Q: What does GGA-PBEsol give for a (100) slab of Fe2Pd8Al (space group C2/m, monoclinic) (6.6 Å thick)?
A: The work function is 4.5 eV.

Q: What does vdW-DF3-opt1 give for the (111) surface of Ni2Si (space group Fm-3m) (15.2 Å film)?
A: The work function is 4.7 eV.
Measurements on Ni2Si (Pnma) find a work function of 4.94 eV.

Q: What does BEEF-vdW give for a (010) thin film of Sc3As2S (~8 Å thick, outermost Sc replaced by Al)?
A: The work function is 4.8 eV.

Q: What does vdW-DF-cx give for a (100) slab of RbMnSe2 (space group I-4m2, tetragonal) (7.9 Å thick)?
A: The work function is 4.1 eV.

Task: estimate the SG4 result for a (001) thin film of Ca2PtAs2 (roughly 10 angstroms thick, using the ordered phase's crystallographic axes, outermost arsenic atoms replaced by bismuth).
Answer: work function 4.3 eV

Task: estimate the HSE result for a (10-10) slab of Ru5Ir (space group P-62m, hexagonal) (4.0 Å thick).
Answer: work function 4.3 eV

Task: estimate the GGA-PBEsol result for a (101) slab of RhCo (space group P4/mmm, tetragonal) (10.5 Å thick).
Answer: work function 5.2 eV

Q: What does r²SCAN+SOC give for a (010) slab of LaScC (space group Pmmn, orthorhombic) (9.2 Å thick)?
A: The work function is 2.7 eV.

Task: estimate the HSE result for a (110) slab of Mg4La2AuAg (space group Amm2, orthorhombic) (8.0 Å thick).
Answer: work function 3.4 eV

Q: What does optB86b-vdW give for a (110) slab of TiPdZnAl (space group F-43m, cubic) (4.4 Å thick)?
A: The work function is 4.6 eV.

Task: estimate the HSE result for a (100) thin film of Ir2CoNi (with a thickness of about 7 Å) (remark: doubtful).
Answer: work function 4.9 eV

Q: What does r²SCAN+D4 give for a free-standing 2D crystal of LaTe2S (space group Cmcm, orthorhombic) (2-layer stack) (remark: doubtful)?
A: The work function is 4.9 eV.

Task: estimate the DFT-LDA result for a (110) slab of CaLaNiCu (space group Amm2, orthorhombic) (7.1 Å thick).
Answer: work function 3.2 eV

Task: estimate the SCAN+rVV10 result for a (100) slab of SrHg2In2 (space group I4/mmm, tetragonal) (4.6 Å thick).
Answer: work function 4.0 eV

Task: estimate the GGA-PBEsol result for a (11-20) slab of SrMgZn (space group P-6m2, hexagonal) (4.8 Å thick).
Answer: work function 3.0 eV

Task: estimate the HSE result for a (10-10) slab of LaRh2 (space group P6_3/mmc, hexagonal) (13.9 Å thick).
Answer: work function 2.6 eV

Task: estimate the MS-PBEl result for a (110) slab of WPt3Cu2 (space group P4/mmm, tetragonal) (7.8 Å thick).
Answer: work function 5.0 eV

Task: estimate the GGA-PBEsol result for the (010) surface of NiAgIn2 (space group Imm2) (4.3 Å film) (remark: doubtful: the cells may differ in a second way, such as a distortion that only some of them made, so their differences needn't come from the stated change).
Answer: work function 4.1 eV

Task: estimate the r²SCAN+rVV10 result for a (0001) slab of NiCu2 (space group P-3m1, trigonal) (18.4 Å thick).
Answer: work function 5.0 eV

Task: estimate the BEEF-vdW result for a (001) thin film of Au5Zn2Ga2 (roughly 10 angstroms thick, using the ordered phase's crystallographic axes, outermost gold atoms replaced by platinum).
Answer: work function 4.5 eV

Task: estimate the HSE result for a (100) slab of FePtNi2 (space group I4/mmm, tetragonal) (5.5 Å thick) (remark: doubtful: the cells may be in different spin or electronic states, so their differences needn't come from the stated change).
Answer: work function 4.5 eV

Task: estimate the optB88-vdW result for the (10-10) surface of HfTiInN (space group P-3m1) (8.2 Å film).
Answer: work function 3.9 eV

Task: estimate the AM05 result for a (100) slab of SrLa2Sn2 (space group P4/mbm, tetragonal) (13.5 Å thick).
Answer: work function 3.0 eV

Q: What does EV93 give for the (100) surface of LaVO3 (space group Pnma) (11.0 Å film) (remark: not the ground state)?
A: The work function is 2.6 eV.